Simulation summary

crystalline WZrN₂/ZrO₂ stack, interfacial oxygen 4.5 nm⁻² by r2SCAN with HSE06 band edges (remark: a learned potential made the glass; doubtful) => ΦBp 3.744 eV
interface between Y and Ge(100) by DFT (r2SCAN) => interfacial energy -3.29 J/m²
orthorhombic Pd₃B(010) on orthorhombic TaVO₅(100) by r2SCAN+rVV10 (remark: this method failed a lab check: work of separation) => work per unit area to separate the interface into two free surfaces 0.54 J/m²
orthorhombic YF₃(010) on chalcopyrite-type ZnSnSb₂(110) by r2SCAN+rVV10 => work per unit area to separate the interface into two free surfaces 0.31 J/m², shortest interatomic distance across the interface 2.53 Å, interface dipole potential 0.01 eV
Ga₃Si/HfO₂ stack by DFT (r2SCAN) (remark: a learned potential made the glass; this method failed a lab check: effective work function on HfO₂) => EWF 3.895 eV
interface between ZrSi₂ and Si(110), with segregated As by r2SCAN with HSE06 band edges (remark: this method failed its lab check) => ΦBn 0.40 eV, ΦBp 0.72 eV
cubic CoSi₂(110) on orthorhombic perovskite CaMnO₃(001) by r2SCAN+rVV10 (remark: this method failed a lab check: work of separation) => work per unit area to separate the interface into two free surfaces 3.24 J/m²
cubic SrTiO₃(100)/orthorhombic InSbS₃(001) heterostructure by r2SCAN+rVV10 with HSE06 band edges => barrier height for holes going from the film to the substrate 1.36 eV, barrier height for electrons going from the substrate to the film 2.54 eV